First-principles data

With DFT (r2SCAN), we obtain for Ca10(PO4)6Se (space group P-3) (for T = 300 K) an ω at 50% κph accumulation (100 nm grains) of 73 cm⁻¹ and an ω at 90% κph accumulation (100 nm grains) of 246 cm⁻¹.

Calculations on Ba4In6O13 (space group Iba2) (for T = 300 K) with DFT (r2SCAN) yield an ω at 50% κph accumulation (100 nm grains) of 47 cm⁻¹ and an ω at 90% κph accumulation (100 nm grains) of 427 cm⁻¹.

With DFT (r2SCAN), we obtain for ZnGaAlSe4 (space group I-4) (at 300 K) an ω at 50% κph accumulation (100 nm grains) of 54 cm⁻¹ and an ω at 90% κph accumulation (100 nm grains) of 103 cm⁻¹.

Calculations on Ba2CrTaO6 (space group P6_3/mmc) (for T = 300 K) with r²SCAN+U yield an ω at 50% κph accumulation (100 nm grains) of 75 cm⁻¹ and an ω at 90% κph accumulation (100 nm grains) of 311 cm⁻¹.

Calculations on double perovskite NaBa2IO6 (for T = 300 K) with DFT (r2SCAN) yield an ω at 50% κph accumulation (100 nm grains) of 72 cm⁻¹ and an ω at 90% κph accumulation (100 nm grains) of 255 cm⁻¹.

Calculations on Pb2HgO2I2 (space group C2/m) (for T = 300 K) with r²SCAN+rVV10 yield an ω at 50% κph accumulation (100 nm grains) of 39 cm⁻¹ and an ω at 90% κph accumulation (100 nm grains) of 98 cm⁻¹.

Calculations on BaSm2PtO5 (space group P4/mbm) (at 300 K) with DFT (r2SCAN) yield an ω at 50% κph accumulation (100 nm grains) of 79 cm⁻¹ and an ω at 90% κph accumulation (100 nm grains) of 338 cm⁻¹.

Calculations on TiP2Se6 (space group R3) (for T = 300 K) with r²SCAN+rVV10 yield an ω at 50% κph accumulation (100 nm grains) of 43 cm⁻¹ and an ω at 90% κph accumulation (100 nm grains) of 111 cm⁻¹.

With DFT (r2SCAN), we obtain for CsMgF3 (space group Pm-3m) (at 300 K) an ω at 50% κph accumulation (100 nm grains) of 79 cm⁻¹ and an ω at 90% κph accumulation (100 nm grains) of 284 cm⁻¹.

With DFT (r2SCAN), we obtain for MoFeSi (space group F-43m) (for T = 600 K) an ω at 50% κph accumulation (100 nm grains) of 148 cm⁻¹ and an ω at 90% κph accumulation (100 nm grains) of 282 cm⁻¹.

With DFT (r2SCAN), we obtain for BaAlGeH (space group P3m1) (at 300 K) an ω at 50% κph accumulation (100 nm grains) of 72 cm⁻¹ and an ω at 90% κph accumulation (100 nm grains) of 135 cm⁻¹.

Calculations on Be3Al2Si6O18 (space group P6/mcc) (for T = 300 K) with DFT (r2SCAN) yield an ω at 50% κph accumulation (100 nm grains) of 111 cm⁻¹ and an ω at 90% κph accumulation (100 nm grains) of 304 cm⁻¹.